{"compound": "PbS (lead sulfide)", "space_group": "F4̄3m, no. 216", "method": "DFT (LDA)", "energy relative to the rocksalt structure [meV/atom]": 317.4}
{"compound": "wurtzite MgSe", "space_group": "P63mc", "method": "SCAN", "energy relative to the rocksalt structure [meV/atom]": -18.73}